{"compound": "Ti4AlN2S", "space_group": "P-6m2", "method": "LDA", "formation energy [eV per atom]": -1.7}
{"compound": "Fr2CsI3Cl6", "space_group": "C2/m", "method": "PET-MAD-S 1.6 (machine-learned potential)", "formation energy [eV per atom]": -1.4}
{"compound": "Mg4ZnCu3", "space_group": "P4/mmm", "method": "LDA", "formation energy [eV per atom]": -0.1}
{"compound": "Zr6RuAlC4", "space_group": "P-6m2", "method": "HSE06", "remark": "doubtful: it includes the strain energy of another functional's geometry", "formation energy [eV per atom]": -0.8}
{"compound": "SrCa2Se3", "space_group": "P-3m1", "method": "LDA", "formation energy [eV per atom]": -2.1}
{"compound": "Cu2Ga2Se3S", "space_group": "C2", "method": "PET-OMat-S (machine-learned potential)", "formation energy [eV per atom]": -0.5}
{"compound": "Ta2IrPtCu2Al2", "space_group": "P-4m2", "method": "PET-MAD-S 1.6 (machine-learned potential)", "formation energy [eV per atom]": -0.5}
{"compound": "In2GaAlP3Sb", "space_group": "Cm", "method": "HSE06", "formation energy [eV per atom]": -0.4}
{"compound": "CdN6", "space_group": "C2", "experiment": "CdN6 (Pbca): formation enthalpy 107.8 kcal/mol (298 K)", "method": "HSE06", "formation energy [eV per atom]": 0.6}
{"compound": "Mg4Cu4As3P", "space_group": "I4mm", "method": "r²SCAN", "formation energy [eV per atom]": -0.4}
{"compound": "In2AlGaSe4", "space_group": "P1", "method": "r²SCAN", "formation energy [eV per atom]": -0.7}
{"compound": "Ga5N2Sb3", "space_group": "Imm2", "method": "HSE06", "formation energy [eV per atom]": 0.0}
{"compound": "TiZr3SeTe7", "space_group": "Pm", "method": "r2SCAN+D3(BJ)", "formation energy [eV per atom]": -1.1}
{"compound": "Hg5S2SeTe2", "space_group": "C2/m", "method": "r2SCAN+rVV10", "formation energy [eV per atom]": -0.1}
{"compound": "Ca2RuGa3", "space_group": "R-3m", "method": "mBEEF", "remark": "doubtful: it includes the strain energy of another functional's geometry", "formation energy [eV per atom]": -0.4}
{"compound": "AlCoRuNi", "space_group": "Pmmm", "method": "HSE06", "remark": "doubtful", "formation energy [eV per atom]": -0.5}
{"compound": "TiIr4Al5", "space_group": "P4/mmm", "method": "r2SCAN+rVV10", "remark": "doubtful: it includes the strain energy of another functional's geometry", "formation energy [eV per atom]": -0.9}
{"compound": "GdSnO", "space_group": "C2/m", "method": "r²SCAN", "formation energy [eV per atom]": -2.2}
{"compound": "CaAg2Sn", "space_group": "Fm-3m", "method": "LDA", "remark": "doubtful: it includes the strain energy of another functional's geometry", "formation energy [eV per atom]": -0.4}
{"compound": "NaCaLaBr6", "space_group": "P3", "method": "HSE06", "formation energy [eV per atom]": -2.1}
{"compound": "Be2CdZnSe2S2", "space_group": "C2", "method": "r²SCAN", "formation energy [eV per atom]": -0.9}
{"compound": "RbAuS2", "space_group": "Pmmm", "method": "r²SCAN", "formation energy [eV per atom]": -0.7}
{"compound": "Ba2H3I", "space_group": "P-3m1", "method": "RPA@r2SCAN", "formation energy [eV per atom]": -1.1}
{"compound": "antiperovskite Co3AlC", "method": "PBEsol", "formation energy [eV per atom]": -0.3}
{"compound": "Li2BaS2", "space_group": "P-3m1", "method": "r²SCAN", "formation energy [eV per atom]": -1.8}
{"compound": "HfSn2GeO8", "space_group": "Imm2", "method": "LDA", "remark": "doubtful: it includes the strain energy of another functional's geometry", "formation energy [eV per atom]": -2.5}
{"compound": "LaYV2O8", "space_group": "I-4", "method": "PBEsol", "formation energy [eV per atom]": -3.1}
{"compound": "RbAgBr2", "space_group": "P4/nmm", "method": "mBEEF", "formation energy [eV per atom]": -1.3}
{"compound": "Sr2IrZn", "space_group": "Amm2", "method": "r²SCAN", "formation energy [eV per atom]": -0.3}
{"compound": "CaCu2InS4", "space_group": "I-42m", "method": "HSE06", "formation energy [eV per atom]": -0.8}
{"compound": "MgVRu2", "space_group": "P4/mmm", "method": "PBEsol", "formation energy [eV per atom]": -0.2}
{"compound": "Rb2Pb2STe2", "space_group": "C2/m", "method": "vdW-DF3-opt2", "formation energy [eV per atom]": -0.7}